Crystal  Space group  Case  Functional  Remark  Result
Cd₂ZnTe₃  Cc  arsenic substituting for tellurium (site 2 of 3), substituted fraction x = 1/18  HSE06  doubtful: it includes the strain energy of another functional's geometry  substitution energy E_sub 1.92 eV
CuSO3  C2/m  F substituting for O (2-fold site), 1 in 18  rVV10  -  substitution energy E_sub -0.54 eV
palmierite-type Ba₃Nb₂O₈  -  hafnium substituting for barium (4-fold site), substituted fraction x = 1/6  PBEsol  doubtful: the moment doesn't fit the electron count, so bands are partly filled on this k-mesh  net spin magnetisation per cell 1 μ_B; maximum local spin moment 0.311 μ_B
Sc3ZrN4  Cmmm  O substituting for N (next to 4 Sc and 2 Zr), 1 in 16  HSE06  -  substitution energy E_sub -1.94 eV
Y₄As₃Te  P6₃/mmc  neutral vacant arsenic site (site 1 of 2), simulation box of 48 atoms  r²SCAN-L  -  D(E) averaged from about 0.4 eV below to about 0.4 eV above EF 0.320 states/eV per atom
RbNa₄I₅  C2/m  neutral iodine on the sodium site (site 1 of 2), simulation box of 30 atoms  HSE06  doubtful  calculated largest energy gap near the Fermi level 2.315 eV
Co₅Pt₆Ni(0 0 1) surface  Immm  11.3 Å thin film  PBEsol  -  magnetic moment per atom 1.04 Bohr magnetons per atom
Ta₃Nb₂VC₆(0 1 0) surface  C2/m  4.7 Å thin film  BEEF-vdW  -  D(E) averaged from about 0.2 eV below to about 0.2 eV above EF 0.644 states/eV per atom